Simulation summary

At the r2SCAN+rVV10 level, TlAg3Te2 (space group C2/m) shows an energy of formation of -0.16 eV/atom.